Simulation summary

Compound & Space group & Case & experiment & Theory & Energy of formation [eV per atom] \\
\hline
AlZr3O & Pm-3m, #221 & - & - & r²SCAN & -1.3 \\
Sr2FeTiO6 & R-3m & - & - & r²SCAN+U & -2.8 \\
Ti3CN2 & I4/mmm, #139 & - & - & r²SCAN & -1.7 \\
CsHf6Si6Sb4Te2 & I4/mmm & - & - & r²SCAN+rVV10 & -0.7 \\
Ta3ScC3 & I4132, #214 & - & - & GGA-PBEsol & -0.7 \\
RuOsSi2 & P21 & - & - & r²SCAN & -0.5 \\
manganese mononitride & Cm, #8 & - & - & r²SCAN & -0.6 \\
Ni2Ta3Hf & Fmm2, #42 & - & - & r²SCAN & -0.2 \\
Zr2MgN3 & Pnma, #62 & - & - & r²SCAN & -1.7 \\
Gd7TiTa8O32 & C2 & - & - & r²SCAN & -3.4 \\
Nb20GdLi3O32 & P1, #1 & - & - & r²SCAN & -2.5 \\
SrCaAlTaO6 & I-4 & - & - & r²SCAN & -3.4 \\
Y2O(SeO3)2 & I4/m & - & - & r²SCAN & -2.3 \\
Zr5CSb3 & P63/mcm & - & - & r²SCAN & -0.9 \\
Ba2LuGaSnO3 & P4/nmm & - & - & r²SCAN & -2.4 \\
Al16Ga8In7AuO48 & P2, #3 & - & - & HSE & -2.3 \\
IrAl3 & P63/mmc & - & - & r²SCAN & -0.7 \\
chromium(III) nitride & P-6m2, #187 & no spin & CrN (Fm-3m): formation enthalpy = -123.1 kJ/mol (298 K) & r²SCAN & -0.5 \\
NaSr4YAlCm(BO3)6 & P1, #1 & - & - & r²SCAN & -3.1 \\
Ni6V2O9 & R-3 & - & - & r²SCAN+U & -1.6 \\
W7Zr2CsSi18N36 & P-6m2, #187 & - & - & r²SCAN & -1.1 \\
MnMg4Ge3O12 & R-3, #148 & - & - & r²SCAN+U & -2.4 \\
SnPbGa15Sb15 & Cm, #8 & - & - & HSEsol & -0.2 \\
TaNb2Ni9 & I4/mmm & - & - & r²SCAN & -0.3 \\